[scalar-relativistic LDA] pair of neutral Ar and Sb atoms in vacuum, lowest electronic state found, relative to the separate atoms (remark: not checked against measurements): interaction energy at a separation of 1.2 Å = 74.63 eV, interaction energy at a separation of 1.3 Å = 51.14 eV, interaction energy at a separation of 1.4 Å = 34.83 eV, interaction energy at a separation of 1.5 Å = 23.65 eV, interaction energy at a separation of 1.6 Å = 16.06 eV, interaction energy at a separation of 1.8 Å = 7.488 eV
[scalar-relativistic MP2] pair of neutral N and Zr atoms in vacuum, lowest electronic state found, relative to the separate atoms (remark: not checked against measurements): interaction energy at a separation of 1.4 Å = -3.476 eV, interaction energy at a separation of 1.5 Å = -5.629 eV
[scalar-relativistic LDA] pair of neutral Te and Hf atoms in vacuum, lowest electronic state found, relative to the separate atoms (remark: not checked against measurements; lacks spin-orbit coupling, which matters here): interaction energy at a separation of 1.8 Å = 6.210 eV, interaction energy at a separation of 2 Å = -1.300 eV, interaction energy at a separation of 2.2 Å = -4.516 eV, interaction energy at a separation of 2.4 Å = -5.552 eV
[scalar-relativistic r²SCAN] pair of neutral P and Te atoms in vacuum, lowest electronic state found, relative to the separate atoms (remark: not checked against measurements): interaction energy at a separation of 2 Å = -2.284 eV, interaction energy at a separation of 2.2 Å = -3.170 eV
[scalar-relativistic PBE0] pair of neutral Ni and Xe atoms in vacuum, lowest electronic state found, relative to the separate atoms (remark: not checked against measurements): interaction energy at a separation of 2.2 Å = 0.727 eV, interaction energy at a separation of 2.4 Å = 0.229 eV, interaction energy at a separation of 2.6 Å = 0.054 eV, interaction energy at a separation of 2.8 Å = 0.000 eV
[scalar-relativistic MP2] pair of neutral Zn and Lu atoms in vacuum, lowest electronic state found, relative to the separate atoms (remark: not checked against measurements): interaction energy at a separation of 0.9 Å = 247.9 eV, interaction energy at a separation of 1 Å = 153.1 eV, interaction energy at a separation of 1.1 Å = 96.55 eV, interaction energy at a separation of 1.2 Å = 61.59 eV, interaction energy at a separation of 1.3 Å = 39.91 eV, interaction energy at a separation of 1.4 Å = 26.38 eV
[scalar-relativistic PBE0] an isolated pair of neutral Rh and Os atoms, lowest electronic state found, relative to the separate atoms (remark: not checked against measurements): interaction energy at a separation of 0.9 Å = 398.6 eV, interaction energy at a separation of 1 Å = 237.9 eV
[scalar-relativistic PBE0] pair of neutral Sb and Lu atoms in vacuum, lowest electronic state found, relative to the separate atoms (remark: not checked against measurements): interaction energy at a separation of 1.5 Å = 35.14 eV, interaction energy at a separation of 1.6 Å = 23.20 eV, interaction energy at a separation of 1.8 Å = 9.487 eV, interaction energy at a separation of 2 Å = 2.726 eV, interaction energy at a separation of 2.2 Å = -0.538 eV, interaction energy at a separation of 2.4 Å = -1.874 eV
[scalar-relativistic r²SCAN] pair of neutral K and Cd atoms in vacuum, lowest electronic state found, relative to the separate atoms (remark: not checked against measurements): interaction energy at a separation of 3.25 Å = -0.046 eV, interaction energy at a separation of 3.5 Å = -0.126 eV
[scalar-relativistic Hartree-Fock] an isolated pair of neutral Nb and Ba atoms, lowest electronic state found, relative to the separate atoms (remark: not checked against measurements): interaction energy at a separation of 0.35 Å = 8672.3 eV, interaction energy at a separation of 0.4 Å = 5972.8 eV, interaction energy at a separation of 0.45 Å = 4304.9 eV, interaction energy at a separation of 0.5 Å = 3201.1 eV, interaction energy at a separation of 0.6 Å = 1839.7 eV, interaction energy at a separation of 0.7 Å = 1073.0 eV
[scalar-relativistic PBE0] an isolated pair of neutral Cl and Ge atoms, lowest electronic state found, relative to the separate atoms (remark: not checked against measurements): interaction energy at a separation of 1.1 Å = 57.03 eV, interaction energy at a separation of 1.2 Å = 36.20 eV, interaction energy at a separation of 1.3 Å = 21.96 eV, interaction energy at a separation of 1.4 Å = 12.39 eV, interaction energy at a separation of 1.5 Å = 6.054 eV, interaction energy at a separation of 1.6 Å = 1.930 eV
[scalar-relativistic CCSD(T)] an isolated pair of neutral S and Tl atoms, lowest electronic state found, relative to the separate atoms (remark: not checked against measurements; lacks spin-orbit coupling, which matters here): interaction energy at a separation of 1 Å = 147.7 eV, interaction energy at a separation of 1.1 Å = 94.97 eV, interaction energy at a separation of 1.2 Å = 61.82 eV, interaction energy at a separation of 1.3 Å = 40.17 eV, interaction energy at a separation of 1.4 Å = 25.64 eV, interaction energy at a separation of 1.5 Å = 15.78 eV
[scalar-relativistic CCSD(T)] pair of neutral O and Kr atoms in vacuum, lowest electronic state found, relative to the separate atoms (remark: not checked against measurements): interaction energy at a separation of 1 Å = 42.91 eV, interaction energy at a separation of 1.1 Å = 24.75 eV, interaction energy at a separation of 1.2 Å = 14.26 eV, interaction energy at a separation of 1.3 Å = 8.250 eV, interaction energy at a separation of 1.4 Å = 4.857 eV, interaction energy at a separation of 1.5 Å = 2.985 eV
[scalar-relativistic Hartree-Fock] pair of neutral Cu and Sn atoms in vacuum, lowest electronic state found, relative to the separate atoms (remark: not checked against measurements): interaction energy at a separation of 0.3 Å = 8996.6 eV, interaction energy at a separation of 0.35 Å = 6040.4 eV, interaction energy at a separation of 0.4 Å = 4224.1 eV, interaction energy at a separation of 0.45 Å = 3038.7 eV, interaction energy at a separation of 0.5 Å = 2165.5 eV, interaction energy at a separation of 0.6 Å = 1154.2 eV
[scalar-relativistic MP2] pair of neutral H and P atoms in vacuum, lowest electronic state found, relative to the separate atoms (remark: not checked against measurements): interaction energy at a separation of 1.2 Å = -2.195 eV
[scalar-relativistic MP2] an isolated pair of neutral B and Co atoms, lowest electronic state found, relative to the separate atoms (remark: not checked against measurements; far from CCSD(T), as second order isn't enough): interaction energy at a separation of 0.9 Å = 22.54 eV, interaction energy at a separation of 1 Å = 10.40 eV, interaction energy at a separation of 1.1 Å = 3.192 eV, interaction energy at a separation of 1.2 Å = -1.305 eV, interaction energy at a separation of 1.3 Å = -4.186 eV, interaction energy at a separation of 1.4 Å = -5.997 eV